Computed values

Nb2V3Fe (space group P63/mmc)
functional: DFT-PBEsol
mean density of states in a window of roughly ±0.4 eV centred on EF: 1.029 states/eV per atom
Voigt–Reuss–Hill shear modulus: 72.47 GPa
E_Hill: 195.6 GPa
elastic tensor component C11: 314.1 GPa
elastic tensor component C12: 140.9 GPa
elastic tensor component C13: 186.1 GPa

Ca2AgGa3Al4 (space group P-4m2)
functional: DFT-r2SCAN
mean density of states in a window of roughly ±0.4 eV centred on EF: 0.254 states/eV per atom

Ta8Pd (space group I4/mmm)
functional: DFT-PBEsol
mean density of states in a window of roughly ±0.4 eV centred on EF: 0.846 states/eV per atom

ordered Mo0.5W2.5Al4 (space group Cmmm)
functional: DFT-r2SCAN
mean density of states in a window of roughly ±0.4 eV centred on EF: 0.630 states/eV per atom